Computed values

Crystal  System  Method  Remark  Result
α-cristobalite SiO2(101) surface with a single-silanol density of 4.9 nm⁻²  reaction O-[C3H9Si]* + MoO2Cl2 → O-MoOCl2(O[C3H9Si])* at a full inhibitor layer of (dimethylamino)trimethylsilane (bound by SiMe3(NMe2) + H* → SiC3H9* + C2H7N; 2.5 per nm²), less one molecule per cell,, surface cell area 1.63 nm², p = 10 Pa  transition-state theory on rev-vdW-DF2//r2SCAN+rVV10  not checked against measurements; with estimated vibrations  log10[k(400 °C)/s⁻¹] for the adsorbed precursor state reacting -3.6
amorphous HfO2 film surface with an areal OH density of 6.7/nm²  reaction MoO2Cl2 → MoO2Cl* + Cl* at a full inhibitor layer of acetylacetone (enol) (bound by Hacac + OH* → C5H7O2* + H2O; 3.3 per nm²), surface cell area 1.19 nm², p = 10 Pa  transition-state theory on optB88-vdW//r2SCAN+rVV10  not checked against measurements; from a constrained structure, not a true saddle; one patch of a glass that a learned potential made; the top may be a constrained point on the way into the layer; with estimated vibrations  log10[k(400 °C)/s⁻¹] for the adsorbed precursor state reacting 4.6
NH2/NH-terminated amorphous Si3N4 (4.3 NH2/nm², 4.3 NH/nm²)  reaction [C11H19O2]* + HfCp(NMe2)3 → NMe2* + [C11H19O2]Hf(C5H5)(NMe2)2 (HfCp(NMe2)3 = (cyclopentadienyl)tris(dimethylamido)hafnium) at a full inhibitor layer of 2,2,6,6-tetramethyl-3,5-heptanedione (enol) (bound by Hthd + NH2* → C11H19O2* + NH3; 1.7 per nm²), less one molecule per cell,, surface cell area 1.16 nm², p = 10 Pa  transition-state theory on optB88-vdW//r2SCAN+rVV10  not checked against measurements; from a constrained structure, not a true saddle; its edge-sharing tetrahedra may be unusually reactive; one patch of a glass that a learned potential made; the reference layer relaxed to a lower form; the slab has a lower form; with estimated vibrations  log10[k(250 °C)/s⁻¹] for the adsorbed precursor state reacting -40.4
amorphous Al2O3 film surface with an areal OH density of 7.2/nm²  reaction O-H* + MoF6 → O-MoF5* + HF at a full inhibitor layer of butylphosphonic acid (bound by BuPO3H2 + OH* → PC4H10O3* + H2O; 5.4 per nm²), surface cell area 1.11 nm², p = 10 Pa  transition-state theory on optB88-vdW//r2SCAN+rVV10  not checked against measurements; from a constrained structure, not a true saddle; one patch of a glass that a learned potential made; the reference layer relaxed to a lower form; the slab has a lower form; with estimated vibrations  log10[k(400 °C)/s⁻¹] for the adsorbed precursor state reacting -29.6
clean (110) facet of W  reaction BuNH2 → C4H10N* + H* (by N-H scission; BuNH2 = butylamine), surface cell area 1.13 nm², p = 10 Pa  transition-state theory on rev-vdW-DF2//r2SCAN+rVV10  this method missed its lab check on sticking probabilities; with estimated vibrations  log10[k(250 °C)/s⁻¹] for the adsorbed precursor state reacting 5.1